DFT results

| formula | system | theory | remark | result |
|---|---|---|---|---|
| a-SiO2 (4.1 OH/nm²) | surface O atom (bonded to Si, and to C of the adsorbate; accepting an H bond from O; 0.9 Å below the adsorbate-free surface's top heavy atom) beside reacted HCHO (inserted into a surface Si-O bond), surface concentration Γ = 0.69 nm⁻² | PBEsol ΔSCF on r2SCAN+rVV10 geometries | its lab check passed, but had no case like this; one small patch, and a learned potential made the glass; the surface is metastable, as it has a lower form; other products may be lower | binding energy Eb of the oxygen 1s level with respect to the vacuum level of the surface without adsorbates (calibrated to one measured line) 538.83 eV; ΔEB(O 1s) relative to the substrate line 0.67 eV |
| hafnon (hafnium orthosilicate) | V_Hf center, charge -1, spin 1/2, about C1 symmetry, nucleus: Hf with 8 O at 1.97 to 2.36 Å, 2.36 Å from the atom with the most spin | DD-PBE0 on HSE06 geometries | this charge is never the stable one; the isotropic part lacks core polarization | isotropic hyperfine coupling constant of ¹⁷⁷Hf -12.1 MHz; ¹⁷⁷Hf anisotropic hyperfine parameter b (A∥ = a + 2b) -0.48 MHz |
| a free-standing (011) film of 8 cation layers cut from polar orthorhombic (Pca21) ZrO2 | polar axis c, with 3 × (O replaced by NH) on each face per 38 Å² cell | r2SCAN+rVV10 | not checked against measurements; it may have no barrier to the lower form; sensitive to the arrangement of H; only metastable; the k-mesh can miss a band edge | electron affinity (EA) based on the bulk conduction band edge, on the face with positive polarisation charge 0.65 eV; electron affinity E_vac − EC (bulk EC, surface with negative bound polarization charge) 1.68 eV |
| Rh on Zr's site in amorphous Zr41Si11N48 | mean over sites | r2SCAN | not checked against measurements; a learned potential made the glass | E_f of the substitutional defect relative to bulk Rh and bulk Zr 2.80 eV |
| adsorbed SiBr2Cl on Si-terminated Mo5Si3(110) | - | rev-vdW-DF2 | this method missed its lab check | formation energy with HCl(g), SiH4(g), HBr(g) and H2(g) as reference species -3.60 eV |
| amorphous phase of In-Ga-Zn-O with 2:2:1 cation stoichiometry | O atom (bonded to 2 In and 1 Ga; 2.94 Å from the defect) at interstitial H (charge -1; as H on metal; nearest metals Ga at 1.5 Å, Ga at 2.5 Å, In at 2.6 Å, In at 3.0 Å and In at 3.1 Å) | r2SCAN | such values missed their lab check; a learned potential made the glass; usually not the lowest form at this charge; includes a lasting rearrangement of the glass | oxygen-17 quadrupolar coupling C_Q 4.71 MHz; EFG asymmetry parameter η 0.15 |
| nitrogen vacancy near the Si3N4/Si(111) interface | z = 1.2 Å into a-Si3N4 (z = 0 at interface 2), bonding neighbors: 3 Si | HISS | one site in one model; shallow levels aren't counted | charge state of lowest formation energy with EF at the silicon valence band edge 1 e; charge state of lowest formation energy at the Si conduction band minimum -1 e |
| AlB2-type vanadium diboride | (10-11) single crystal, transport along [-12-10], fully diffuse surface scattering (p = 0) | r2SCAN + a Boltzmann size-effect model | not checked against measurements; its bulk resistivity comes from a calculation that missed its lab check | ρ(295 K) of a square wire, w = h = 5 nm 26.4 micro-ohm cm; ρ(295 K) of a square wire, w = h = 10 nm 17.4 micro-ohm cm; ρ(295 K) of a square wire, w = h = 20 nm 12.9 micro-ohm cm |
| stack of HfO2 (monoclinic, (010) orientation) between TiN(001) electrodes with its oxygen content raised by 3.7 atoms/nm² | O atom (bonded to 3 Hf at 2.00 to 2.08 Å; 3.1 Å from the defect's centre; 4.4 Å into the monoclinic HfO2(010) from the electrode's outer plane) at interstitial O (1.7 Å into the monoclinic HfO2(010) from the electrode's outer plane) in a stack | r2SCAN ΔSCF | atoms' shifts narrowly missed their lab check; one small model of the interface; includes a wider rearrangement of the stack; the oxide's binding energies are probably too high | O 1s binding energy relative to the Fermi level, calibrated to one measured line 530.75 eV |
| gas-phase dissociation Hdmamp → (CH3)2NCH2C(CH3)2 + OH | parent molecule: 1-dimethylamino-2-methyl-2-propanol | B2GP-PLYP-D3(BJ)//ωB97X-D3(BJ) | not checked against measurements | bond dissociation energy (BDE) at 0 K 3.93 eV |
| perovskite BaTiO3 with 1 Zr for Ti in 8 formula units | stress-free, space group R3m, pseudocubic axes a ≤ b ≤ c | PBEsol on r2SCAN+rVV10 geometries | not checked against measurements | average Born effective charge of Zr along the a axis 6.69 e; mean Zr BEC along b 6.69 e; average c-axis Born charge of zirconium 6.69 e; average Born effective charge of O along the a axis -2.96 e; mean O BEC along b -2.96 e; average c-axis Born charge of oxygen -2.96 e |
| 2H-molybdenum diselenide | Re_Mo center | DD-RSH-CAM | - | zero-phonon line for hole capture in charge state 0 0.92 eV; Franck–Condon relaxation energy on hole trapping by the 0 charge state 0.19 eV; average vibrational quantum for hole capture by a center of charge 0 20 meV; lower limit on the Huang–Rhys factor for hole capture by a center of charge 0 9.8; classical activation barrier to radiationless hole capture at a centre of charge 0 0.68 eV; emission maximum assuming radiative hole capture by a center of charge 0 0.73 eV |
| Zn on In's site in free-standing monolayer InSe | - | r2SCAN+rVV10 | - | equilibrium charge state at midgap -1 e |
| amorphous Ga-Zn oxide (Ga:Zn = 1:5) | nearest metal to an H on metal at an O vacancy holding one H (charge -1; with two electrons trapped on metals) | HSE06 on r2SCAN geometries | such values missed their lab check; a learned potential made the glass; some sites may ionize in a larger cell; most sites are probably less stable than at charge +1 | average magnitude of C_Q(⁶⁷Zn) over 5 such Zn sites 19.2 MHz; minimum absolute nuclear quadrupole coupling constant C_Q of zinc-67 among 5 sites where that atom is zinc 11.2 MHz; ⁶⁷Zn C_Q magnitude (max of 5 Zn sites) 27.2 MHz; 1σ scatter of absolute ⁶⁷Zn C_Q values over 5 sites occupied by Zn 6.4 MHz |
| zinc-blende indium(III) phosphide | phosphorus vacancies, q = +1, defect density 1×10²⁰ cm⁻³, without phonon-carrier scattering | HSE06 (partly with r2SCAN force constants) + T-matrix and Boltzmann transport | the same calculation in r2SCAN missed its lab check on dopants that give free carriers; the defect's scattering is probably a little low; a lower structure may have been missed; this charge state may not be the stable one | reduction in lattice thermal conductivity at 300 K 79 %; excess thermal resistivity at 300 K 51 m K/kW |
| the reaction CHNH2* → NH2* + CH* on Pt(111) | - | harmonic transition-state theory on RPBE//rev-vdW-DF2 | - | log10(kf/s⁻¹) at 200 °C 1.7; log10(kf/s⁻¹) at 300 °C 3.8; log10(kf/s⁻¹) at 400 °C 5.3; 300 °C reverse rate constant per site at unit coverages, log10(k/s⁻¹) 2.7 |